Computed values

At the LDA on r²SCAN+rVV10 geometries level, a substrate-free Hf0.5Zr0.5O2 film with a thickness of 3 cation layers, cut parallel to the (100) plane of the polar Pca21 crystal (adsorbate-free, polar axis c, Hf and Zr ordered in alternate layers, +/− faces defined by the as-cleaved polarization) (remark: not checked against measurements) shows a ΔE_bulk of the parent phase relative to the m-phase (P21/c) of 43.3 meV per cation.

At the r²SCAN+rVV10 level, (1,3-cyclohexadiene)(p-cymene)ruthenium adsorbed on a full inhibitor layer of acetylacetone (enol) (bound by Hacac → C5H7O2* + ½ H2; 2.5 per nm²) on clean ruthenium (0001) surface (lateral cell area: 1.57 nm²) shows a shortest distance from the molecule's H to an inhibitor's O of 2.19 Å, a z(Ru, precursor) − z(top heavy atom, undisturbed layer) of 0.1 Å and a q_Bader of the adsorbed molecule of 0.01 e.

At the HISS level, N on the Si site in beta-Si3N4 (total spin moment of 0 μB in the -1 charge state and 1 μB in the -2 charge state) (remark: such values missed their lab check) shows a vertical emission energy for radiative electron capture at charge state -1 of 2.05 eV, a Franck-Condon photoionization energy for electron release from charge -2 of 4.55 eV, a vertical emission energy for radiative capture of a hole by the defect in charge state -2 of 2.07 eV and a vertical optical transition energy for hole ionization at q = -1 of 4.58 eV.

At the r²SCAN level, a Zn atom (bonded to 4 O; 2.86 Å from the defect) at an O vacancy holding two H (charge +2; as one H on metal and a hydroxyl; the missing O was bonded to 2 In, 1 Ga and 1 Zn; nearest metals Ga at 1.7 Å, Zn at 2.2 Å, In at 2.3 Å, In at 2.3 Å and In at 3.7 Å) in non-crystalline InGaZnO4 formed by cooling at 270 kelvin per picosecond (remark: not checked against measurements; a learned potential made the glass; without the cell's charged background, about 0.2 eV higher per unit of positive charge; with the core hole its sign may differ) shows a ΔE_B(Zn 1s, initial state) with respect to the pristine-film Zn average of -0.38 eV and an initial-state Zn 1s core-level binding energy shift relative to the same atom in the defect-free structure of 0.03 eV.

According to r²SCAN-D4//PBE0-D3(BJ), the gas-phase reaction AlMe3(AsH3) → AlMe3 + AsH3 (remark: this method missed its lab check) has a ΔH_diss(298 K) of the bond of 32.5 kJ/mol.

According to rev-vdW-DF2 on r²SCAN+rVV10 geometries, the reaction Si-C + H2O → Si-OH + H-C of one molecule with one Si-C bond in amorphous SiBCN with 8% H (modelled as Si28B24N54C8H10) (at one 1.9 Å bond picked as typical, with the attacked Si bonded to 2 N and 2 C, and the leaving C to 2 B and 2 Si at angles of 95°, 115° and 130° to the bond) (remark: not checked against measurements; the glass is a bond-switching model; this glass's gap and easiest reactions may be those of defects) has an energy of the molecular precursor state relative to the gas-phase molecule plus the empty glass of -0.17 eV.

According to r²SCAN+rVV10, an inhibitor layer of trimethoxy(phenyl)silane (bound by SiPh(OMe)3 + H* → SiC8H11O2* + CH4O) on amorphous SiO2 with 4.1 OH per nm² (1.45 nm² cell) (remark: this method missed its lab check on layers' densities and losses; one patch of a glass that a learned potential made; the slab has a lower form; this layer may not form) has an areal density at saturation (limit: no sites left, or further molecules bound more than 0.5 eV less strongly than the first) of 2.1 molecules per nm².

According to r²SCAN + SOC, SrIr2B2 (No. 70) (structure optimized with r2SCAN, axes chosen so that c > b > a) has a ρ₀λ product along a (constant mean free path approximation) of 48.0 ×10⁻¹⁶ Ω m², a ρ₀λ product along b (constant mean free path approximation) of 27.9 ×10⁻¹⁶ Ω m², a product of bulk resistivity and electron mean free path for current along c, with constant mean free path of 73.3 ×10⁻¹⁶ Ω m² and a ρλ (constant λ, from direction-averaged σ) of 42.6 ×10⁻¹⁶ Ω m².

At the r²SCAN+rVV10//PBE0-D3(BJ) level, the gas-phase reaction Cu(iPr-amd) → Cu(CH3) + CH3CH(CH3)NC(CH3)NCHCH3 (iPr-amd: N,N'-diisopropylacetamidinate) (remark: the same calculation in ωB97M-V missed its lab check on main-group barriers; the saddle lies below the separated products) shows an enthalpy of activation at 298 K for a single step of 54.2 kJ/mol.

According to r²SCAN with a full core hole, an O atom (neighbours Ga at 1.85 Å (which has 4 O), Ga at 1.86 Å (4 O), In at 2.15 Å (5 O)) in amorphous In-Ga-Zn oxide (In:Ga:Zn = 1:3:2) (defect-free, quenched sample 3, 1 eV broadening, energy scale calibrated to ZnO's measured peak) (remark: such values missed their lab check; a learned potential made the glass) has an O K-edge absorption onset at a cross section of 0.25 Mb of 532.81 eV, an O K-edge XAS centroid (528–548 eV) of 538.77 eV, an energy of the 1st of 2 peaks in the oxygen K-edge X-ray absorption spectrum of 535.2 eV and an energy position of oxygen K-edge XANES peak 2 of 2 of 538.0 eV.

According to ωB97M-V/SMD//B3LYP-D4, aqueous Si-N scission with F⁻ as the etching species (Si(CH2SiH3)(OH)2-NHSiH3 cluster for SiCN) (extra explicit waters: 3, etchant: 1 M, mechanism: associative) (remark: this method missed its lab check) has a free energy of the pre-reaction complex with respect to the isolated reactants at 25 °C of 21.9 kJ/mol, a ΔG of TS1 for Si-F bond formation at 25 °C with respect to the separate reactants of 47.1 kJ/mol, a Gibbs energy change from the separated reactants to the first intermediate (adduct) at 25 °C of 40.5 kJ/mol, a ΔG‡(TS2, H transfer) measured from the separated reactants at 25 °C of 80.5 kJ/mol, a ΔG of the second intermediate vs. separated reactants (adduct, 25 °C) of 66.1 kJ/mol and a ΔG of the product complex vs. separated reactants (25 °C) of 7.0 kJ/mol.

According to DFT-LDA, monoclinic (P21/c) Hf0.5Zr0.5O2 with Sc on 6.25% of the cation sites and compensating vacancies on 1.56% of the O sites (clamped to the polar phase's (111) plane at +3% biaxial strain, in its own lowest orientation, one quasi-random Hf15Zr15Sc2O63 cell) (remark: not checked against measurements) has a relative energy (polar Pca2_1 film = 0) of -46.6 meV per formula unit.

According to r²SCAN+rVV10, the removal of one surface atom as NH3(g) on initially bare AlN(10-10), after adsorbing 6.5 HBr per nm² (0.93 nm² cell) (remark: not checked against measurements; an upper bound) has a removal energy of the most easily removed site found, with surface species providing any ligands of 3.87 eV.

At the r²SCAN level, slip by 1/3[-12-10] on (10-10) in GaN (P63mc) (between atomic planes 1.79 Å apart, under 3% compressive strain along the plane's normal, counting the work against that constant stress) (remark: not checked against measurements) shows an unstable SFE with out-of-plane relaxation only of 2738 mJ/m², a fraction of the full slip at which the generalized stacking fault energy peaks, relaxed only along the normal of 0.5 and a maximum restoring stress, relaxation along the plane normal only of 28.21 GPa.

At the ωB97X-D3(BJ) level, gaseous Fe(CO)3(PH3)⁺ (doublet, cation of: tricarbonyl(phosphine)iron) (remark: a ground state's spin is unsure) shows a Hirshfeld charge on Fe of 0.13 e, a Hirshfeld charge on each CO ligand of 0.15 e, a q_Hirshfeld(PH3) of 0.42 e, a spin population (Hirshfeld) of the iron atom of 1.08, a minimum Hirshfeld spin population of an individual coordinated CO of -0.03 and a highest Hirshfeld spin population on one carbonyl ligand of -0.02.

According to transition-state theory on optB88-vdW//r²SCAN+rVV10, the reaction [C2H3O2]* + Mo(NtBu)2(NMe2)2 → NMe2* + [C2H3O2]Mo(NtBu)2(NMe2)* (Mo(NtBu)2(NMe2)2 = bis(tert-butylimido)bis(dimethylamido)molybdenum) at a full inhibitor layer of acetic acid (bound by AcOH → C2H3O2* + ½ H2; 5.6 per nm²), less one molecule per cell, on clean TiN(100) surface (cell footprint 1.78 nm², gas pressure set to 10 Pa) (remark: not checked against measurements; other bonds change too; the product can fall back, so it assumes a further step that takes 1 s; with estimated vibrations) has a log10 of net reaction events per site per second at 150 °C, disregarding competing reactions of -17.0, a log10 of net reaction events per site per second at 250 °C, disregarding competing reactions of -15.5 and a log10 of net reaction events per site per second at 350 °C, disregarding competing reactions of -15.9.

At the HSE06-D3(BJ)//r²SCAN+rVV10 level, the etch step (*Si)GeCl3 + H(g) → *Si• + GeHCl3(g) (H• breaking the last Ge-Si back bond, from the Ge side) on Si(111), with one H on each top Si atom (1.15 nm² cell) (remark: not checked against measurements; its electronic state is in doubt) shows an E(adsorbed products) − E(separated reactants) of -0.75 eV and an E_des(product) of 0.49 eV.

At the ωB97M-V//r²SCAN+rVV10 level, the reaction Al* + F* + H2(g) → AlH* + HF(g) at the added Al atom (originally bonded to 5 F) on α-AlF3(01-12) with one added AlF3 unit (1.92 nm² cell) (remark: not checked against measurements) shows a ΔE_rxn for the ligand-uptake step of 1.63 eV.

According to PBEsol on rescaled r²SCAN geometries, a freestanding 1.07 nm (100) film of Cu (No. 225) (thickness: 6 atomic layers, adsorbate: H (ordered, top side only), coverage: 7.8 atoms/nm²) (remark: this method missed its lab check on elements' work functions) has a (Φ_top + Φ_bottom)/2 of 4.65 eV.

At the HSE level, a Hf atom (bonded to 6 O at 2.05 to 2.28 Å and 1 Si at 2.99 Å; 2.0 Å from the defect's centre; 1.4 Å into the orthorhombic Hf0.5Zr0.5O2 from the interface) at an O vacancy (charge 0; 0.3 Å into the orthorhombic Hf0.5Zr0.5O2 from the interface) in a stack of o-Hf0.5Zr0.5O2(100) on a-SiO2 (remark: one small model of the interface; the alloy is an ordered stand-in) shows a q_IAO(Hf) in the ground state of 1.43 e.

According to HSE, Mg on the Ca site in CaF2 (No. 225) (remark: this charge state isn't settled) has a minimum Mg–F interatomic distance in charge state +1 of 2.04 Å, an off-center distance of the Mg dopant, charge state +1 of 0.34 Å, a minimum Mg–F interatomic distance in charge state 0 of 2.09 Å, an off-center distance of the Mg dopant, charge state 0 of 0.04 Å, a minimum Mg–F interatomic distance in charge state -2 of 2.11 Å and an off-center distance of the Mg dopant, charge state -2 of 0.48 Å.

At the harmonic transition-state theory on rev-vdW-DF2 level, the reaction CH3CHCH2* → CH3CHCH* + H* on Si-terminated PtSi(011) (axes b < a < c) (remark: this method missed its lab check on barriers) shows a log10 k_fwd (s⁻¹) at 200 °C of -2.8, a log10 k_fwd (s⁻¹) at 300 °C of 0.0, a log10 k_fwd (s⁻¹) at 400 °C of 1.9, a base-10 logarithm of the per-site reverse rate constant in s⁻¹ at 300 °C and unit coverages of 0.0 and a common logarithm of the reaction probability per molecule striking the surface from the gas at 300 °C of -3.3.

At the r²SCAN level, an In atom (bonded to 5 O; 2.70 Å from the defect) at interstitial H (charge +1; as a hydroxyl; nearest metals Zn at 2.7 Å, In at 2.7 Å, In at 2.9 Å, Zn at 3.0 Å and In at 3.2 Å) in non-crystalline In-Zn oxide of metal composition In:Zn = 2:1 (remark: such values missed their lab check, which had only other elements; a learned potential made the glass; the sign means little, as η is near 1) shows a ¹¹⁵In quadrupolar coupling constant C_Q of -214 MHz and a quadrupolar asymmetry parameter η_Q of 0.95.

At the PBE0-D3(BJ) level, the gas-phase reaction ZrCp2Me2 + H2O → ZrCp2Me(OH) + CH4 shows a transition-state imaginary wavenumber (magnitude) of 1026 cm-1, a breaking O-H bond length in the transition state of 1.158 Å, a breaking Zr-C bond length in the transition state of 2.610 Å, a transition-state C-H bond length (bond being formed) of 1.437 Å and a transition-state Zr-O bond length (bond being formed) of 2.264 Å.